Computed values

Q: What does DFT-HSE06 give for Al(i) in 2H-WSe2 in P6_3/mmc (remark: a lower state may be missing; a charge may not be stable; this method missed its lab check)?
A: The ε(2+/3+) − Ev is 0.00 eV.